substitutional Al on an Ga site with added H near the amorphous Al2O3/amorphous InGaZnO4 interface (d_int = 6.3 Å (in a-InGaZnO4, from interface #1)) was studied in DFT-r2SCAN (remark: one site in one model; includes a wider rearrangement of the stack; not checked against measurements), where its energy gain on capture of a free H atom (positive if bound), Fermi level at the a-InGaZnO4 valence band maximum equals 4.85 eV, its binding energy of H relative to a free H atom (positive if bound), Fermi level at midgap of amorphous InGaZnO4 equals 4.10 eV and its Eb(H) at EF = EC of a-InGaZnO4 (vs. free H atom, Eb > 0 means bound) equals 3.34 eV.
a C dangling bond with three Si neighbors and an added H atom near the polar 4H-SiC/SiO2 interface in model 2 (depth 0.9 Å in the 4H-SiC, SiO2 on C-face (000-1), interface 2) was studied in DFT-HSE06 (remark: one site in one model; a lower structure may be missing; this method missed its lab check), where its binding energy with respect to atomic H (positive = exothermic binding), q = 0 → 0 equals 4.43 eV, its binding energy relative to an isolated H atom (positive if bound) with the Fermi level at the 4H-SiC valence band maximum equals 4.43 eV, its Eb vs. free H atom (EF = Ev + Eg/2 in 4H-SiC, > 0 if bound) equals 4.43 eV and its binding energy relative to an isolated H atom with the Fermi level at the conduction band minimum of 4H-SiC (positive = bound) equals 3.00 eV.
boron on silicon's site with extra hydrogen near the interface of amorphous SiO2 on amorphous InGaZnO4, model 2 (d_int = 3.0 Å (in a-SiO2, from interface #1)) was studied in DFT-HSE06 (remark: one site in one model; not checked against measurements), where its binding energy with respect to atomic H (positive = exothermic binding), q = +1 → +1 equals 3.81 eV, its binding energy with respect to atomic H (positive = exothermic binding), q = 0 → 0 equals 5.43 eV and its energy gain on capture of a free H atom (positive if bound), Fermi level at the a-InGaZnO4 valence band maximum equals 4.84 eV.
Within HISS, a Si dangling-bond site (backing atoms Si, Si, O) with incorporated hydrogen in the vicinity of the interface of SiO2 with (001)-oriented Si (in the silicon, 1.3 Å away from interface 1) (remark: one site in one model; a lower structure may be missing; the same calculation in HSE06 missed its lab check) is found to have a binding energy with respect to atomic H (positive = exothermic binding), q = 0 → 0 of 3.70 eV, a binding energy referenced to a single H atom in vacuum (p-type limit with EF at the Si VBM, positive for exothermic binding) of 3.30 eV, an energy gained on binding a free hydrogen atom when the Fermi level lies at silicon mid-gap of 3.70 eV and a H binding energy with respect to the isolated atom, Fermi energy at the conduction-band edge of Si (positive if binding is favourable) of 3.70 eV.